{"compound": "SrZnO2(101) with a CdSiAs2(110) overlayer", "method": "r2SCAN+rVV10 with HSE06 band edges", "hole barrier from CdSiAs2 into SrZnO2 [eV]": 1.30, "electron barrier from SrZnO2 into CdSiAs2 [eV]": -1.10}